Calculated properties

PBEsol run on aluminum nitride (space group #186), ordered C-for-N substitution (1 per 8 N sites), wurtzite structure, neutral Al8N7C cell of symmetry Cm, in tension along [0001], other stresses relaxed (remark: the cell distorts with no load, and only one orientation of that was followed) finished: true stress at 1% elongation = 2.72 GPa, true stress at 2.5% elongation = 7.41 GPa, true stress at 5% elongation = 15.7 GPa, true stress at 7.5% elongation = 23.6 GPa, true stress at 10% elongation = 30.7 GPa, true stress at 12.5% elongation = 36.1 GPa